Ba8PtHf7O24 (P-3m1), (10-12) surface by r2SCAN+rVV10 -> surface energy 1.33 J/m^2
trigonal Sn<sub>5</sub>As<sub>2</sub>Te<sub>2</sub> (#164) by r2SCAN+rVV10 -> crystal density 6.59 g/cc, energy relative to the most stable decomposition products 29 meV atom⁻¹, cohesive energy 3.28 eV/atom, total DOS at the Fermi energy 0.18 per eV per atom
cubic Ga<sub>4</sub>SnS<sub>4</sub> (#205), (100) slab by DFT (r2SCAN) -> surface energy 0.65 J/m^2
YAgSe2 (P3m1), temperature: 300 by Boltzmann equation in r2SCAN -> average phonon linewidth-to-frequency ratio at room temperature from the Boltzmann transport equation with r2SCAN 9.10 %
Zn15In2P12 (C2/c) by DFT (r2SCAN) -> formation enthalpy -0.27 eV/atom
monoclinic Cu<sub>2</sub>In<sub>2</sub>TeS<sub>3</sub> (#5) by hybrid DFT (HSE06) -> calculated smallest valence-to-conduction band separation at the same k-point 1.07 eV, calculated fundamental gap including spin–orbit effects 1.01 eV
orthorhombic WReO<sub>4</sub> (#18) by r2SCAN+U -> formation enthalpy -1.82 eV/atom
tetragonal CuGaSi<sub>2</sub>As<sub>4</sub> (#82) by DFT (r2SCAN) -> net magnetic moment μ 0.00 μB/atom
orthorhombic CsCuO (#63), temperature: 300 by Boltzmann equation in PET-MAD, on a structure that the potential relaxed and DFT didn't -> orientationally averaged κ<sub>ph</sub> at room temperature from the BTE with MLIP force constants 1.04 W m-1 K-1, lattice thermal conductivity (LTC) along the highest-LTC direction, MLFF-based BTE, 300 K 1.90 W m-1 K-1, MLIP-BTE phonon thermal conductivity at room temperature, minimised over all directions 0.51 W m-1 K-1, κ<sub>L</sub>,max/κ<sub>L</sub>,min at room temperature (MLIP, BTE) 3.71, average isotopically pure lattice thermal conductivity at room temperature (BTE, machine-learning potential) 1.05 W m-1 K-1, average phonon broadening relative to mode frequency at room temperature from the BTE with a machine-learning force field 7.84 %
tetragonal ScZr<sub>3</sub>Pd<sub>8</sub>Pt<sub>4</sub> (#139) by DFT (r2SCAN) -> crystal density 12.62 g/cc, energy relative to the most stable decomposition products -14 meV atom⁻¹, total DOS at the Fermi energy 0.09 per eV per atom
hexagonal WSi<sub>2</sub> (#194) by r2SCAN+D4 -> shear modulus G 78 GPa, Young's modulus E 205 GPa; vs experiment: WSi2 (I4/mmm): shear modulus = 204 GPa, Young's modulus = 467.9 GPa
orthorhombic NaLi<sub>3</sub>Be<sub>2</sub>F<sub>8</sub> (#46) by hybrid DFT (HSE06) -> calculated energy band gap 10.03 eV
rhombohedral CsTaF<sub>6</sub> (#148) by r2SCAN+rVV10 -> crystal density 5.18 g/cc, energy relative to the most stable decomposition products -62 meV atom⁻¹, cohesive energy 5.37 eV/atom
orthorhombic AlGe<sub>2</sub>As (#25), (100) slab by DFT (r2SCAN) (remark: may be polar) -> surface energy 1.04 J/m^2
cubic LiLuSi (#216) by DFT (r2SCAN) -> crystal density 6.26 g/cc, cohesive energy 3.84 eV/atom, total DOS at the Fermi energy 0.10 per eV per atom
rhombohedral Te<sub>3</sub>Se<sub>3</sub> (#146) by hybrid DFT (HSE06) -> calculated smallest valence-to-conduction band separation at the same k-point 1.46 eV, calculated fundamental gap including spin–orbit effects 1.15 eV; vs experiment: Se0.5Te0.5 (alloy, P3121): optical gap = 0.75 eV (approximate, nominal composition, optical absorption)